r²SCAN run on α-Al2O3(0001) slab with O exchanged for 2 F at a density of 10.2 per nm², starting from the clean surface, recoil ejection of AlF from the surface, kick along the outward normal to the group AlF as a whole with ligands that it shared with its neighbours, which has 1 Al-O, 3 Al-F and 1 F-Al bonds to the surface and whose Al lies 2.74 Å below the highest atom, 1.37 nm² cell at 0 K finished: average QTAIM charge of the Al atoms directly bonded to it before the impulse = 2.54 e, average QTAIM charge of the F atoms directly bonded to it before the impulse = -0.86 e, average QTAIM charge of the O atoms directly bonded to it before the impulse = -1.63 e